1. BaSb<sub>2</sub>Te<sub>4</sub> [#62], (101) surface: r2SCAN+rVV10 surface energy per unit area 0.45 J m-2
2. Sc<sub>2</sub>Ga<sub>4</sub>O<sub>9</sub> [#165], (11-22) surface: r2SCAN surface energy per unit area 1.28 J m-2
3. Na4TiO4 [Cmcm], (111) surface: r2SCAN surface energy per unit area 0.60 J m-2
4. SF<sub>6</sub> [#164], (21-30) surface: r2SCAN+rVV10 surface energy per unit area 0.11 J m-2
5. CuAu-ordered InGaSb2 [P-4m2], (100) surface: r2SCAN+rVV10 surface energy per unit area 0.60 J m-2
6. PbZrO4 [P2/c], (111) surface: r2SCAN surface energy per unit area 1.06 J m-2
7. ordered ScHf<sub>0.75</sub>Zr<sub>0.25</sub>Fe<sub>4</sub> [#35], (010) surface: r2SCAN surface energy per unit area 2.44 J m-2
8. Ca3AlP3 [Pnma], (100) surface: r2SCAN surface energy per unit area 0.58 J m-2
9. Hf<sub>5</sub>Hg<sub>3</sub>N<sub>3</sub> [#160], (0001) surface: r2SCAN surface energy per unit area 0.95 J m-2
10. orthorhombic LaFeO3 [Pnma], (120) surface: r2SCAN+U+rVV10 surface energy per unit area 1.57 J m-2
11. LiScRh<sub>4</sub>Ga<sub>2</sub> [#166], (01-15) surface: r2SCAN surface energy per unit area 1.85 J m-2
12. Ga3Al5Sb8 [P-4], (110) surface: r2SCAN+rVV10 surface energy per unit area 0.74 J m-2
13. ordered GeTe<sub>0.4</sub>S<sub>1.6</sub> [#82], (100) surface: r2SCAN surface energy per unit area 0.36 J m-2
14. Er<sub>6</sub>Cu<sub>2</sub>Al [#71], (013) surface: r2SCAN surface energy per unit area 1.30 J m-2
15. B2 RuAl [Pm-3m], (100) surface: r2SCAN surface energy per unit area 2.80 J m-2
16. ZnBe<sub>3</sub>Te<sub>4</sub> [#156], (10-10) surface: r2SCAN+rVV10 surface energy per unit area 0.46 J m-2
17. Pt<sub>9</sub>As<sub>8</sub> [#225], (331) surface: r2SCAN+rVV10 surface energy per unit area 1.22 J m-2
18. La3Zn3As3N2 [Pmmn], (201) surface: r2SCAN+rVV10 surface energy per unit area 0.92 J m-2
19. Ni<sub>4</sub>ZnGa<sub>6</sub>Ge<sub>2</sub> [#166], (11-20) surface, spin-restricted: r2SCAN surface energy per unit area 0.98 J m-2
20. Ta<sub>2</sub>TeSe<sub>2</sub> [#11], (10-1) surface: r2SCAN surface energy per unit area 0.17 J m-2
21. KHf<sub>2</sub>SbS<sub>6</sub> [#162], (0001) surface: r2SCAN surface energy per unit area 0.17 J m-2
22. Y<sub>2</sub>W<sub>2</sub>O<sub>7</sub> [#88], (101) surface: r2SCAN+U (remark: may be polar) surface energy per unit area 1.26 J m-2
23. Lu<sub>6</sub>Sc<sub>5</sub>AlO<sub>18</sub> [#8], (100) surface: r2SCAN surface energy per unit area 1.21 J m-2
24. AgCuZnSiSe4 [I-4], (110) surface: r2SCAN surface energy per unit area 0.52 J m-2